First-principles data

| Compound | Case | Functional | Remark | Result |
|---|---|---|---|---|
| clean Cu(111) | ordered monolayer of C6H6O (R-OH → RO* + ½ H2, R = phenyl) | rev-vdW-DF2 | not checked against measurements; a small difference, which magnifies errors | ΔE_rxn per additional molecule for a coverage change from 3.64 to 4.55 nm⁻² (exothermic if negative) -0.8 eV; ΔE_rxn per additional molecule for a coverage change from 4.55 to 5.21 nm⁻² (exothermic if negative) 0.8 eV |
| gas-phase dissociation butyrolactone⁺ → C4H5O2⁺ (SMILES O=C1[CH]CCO1) (rearranged) + H | parent molecule: γ-butyrolactone | ωB97M-V//ωB97X-D3(BJ) | not checked against measurements | D(0 K) 2.48 eV |
| clean W(110) | reaction CH3SO3* → CH3* + SO2* + O* at a full inhibitor layer of methanesulfonic acid (bound by MeSO3H → CH3SO3* + ½ H2; 6.1 per nm²), 1.48 nm² of surface per supercell | transition-state theory on r2SCAN+rVV10 | this method missed its lab check on layers' densities and losses; other bonds change too; with estimated vibrations | decadic logarithm of the prefactor k_0 (in s⁻¹) for the forward step at 250 °C 13.9; log10 k_fwd (k_fwd in s⁻¹) at 250 °C -1.1 |
| one He atom on free-standing graphene with a divacancy whose 4 rim atoms are replaced by N | at the transition state for permeation | r2SCAN+rVV10 | - | energy penalty for distortion of the host sheet 0.27 eV; total magnetic moment 0.00 Bohr magnetons |